Computed values

clean Mo(110) vs. amorphous SiO2 with 4.1 OH/nm², initial uptake of (ethylcyclopentadienyl)(pyrrolyl)ruthenium with no inhibitor, gas-phase precursor at a pressure of 10 Pa
functional: transition-state theory on optB88-vdW//r2SCAN+rVV10 (no better than guessing on published processes)
remark: r2SCAN+rVV10 missed its lab check on sticking probabilities; first steps on ideal surfaces, not a film's selectivity; one patch of a glass that a learned potential made; the slab has a lower form; this approach missed its lab check on selectivity; uptake on Mo(110) may be too high; uptake on SiO2 is rough
log10(R_Mo(110)/R_SiO2) for uptake at 150 °C: 0.0
log10(R_Mo(110)/R_SiO2) for uptake at 350 °C: 2.1